[r2SCAN molecular dynamics] 4H-SiC(0001) with one H on each top Si atom, recoil ejection of C from the surface, one trajectory with 19.71 eV imparted along the outward normal to C lying 2.10 Å below the uppermost atom and held to the surface by 4 C-Si bonds, 0.98 nm² surface cell at 0 K: normal translational energy En of C at time 3.08 fs = 17.67 eV, normal translational energy En of C at time 6.42 fs = 14.51 eV, normal translational energy En of C at time 9.5 fs = 11.32 eV, normal translational energy En of C at time 13.89 fs = 7.44 eV, normal translational energy En of C at time 18.87 fs = 5.03 eV, normal translational energy En of C at time 25.56 fs = 2.90 eV